{"compound": "Al1 La2 Mn1 O6", "space_group": "Pmc2_1, No. 26", "method": "PBEsol+DMFT at 600 K", "magnetic ions' share of the states at the poorer edge of that gap [%]": 0.0}